Calculations on Zn₂SeTe (P3m1, no. 156) (biaxially strained by +2% in the (101̄0) plane) with PBE yield a strain energy of 5.543 meV per atom and a mean in-plane stress σ_∥ (positive = tensile) of 1.760 GPa.

Calculations on the gallium aluminum nitride Ga₃AlN₄ (P3m1, no. 156) (uniaxially strained by -2.25% along [0001]) with PBE yield a strain energy of 6.114 meV per atom and a stress along the uniaxial loading direction (positive for tension) of -7.411 GPa.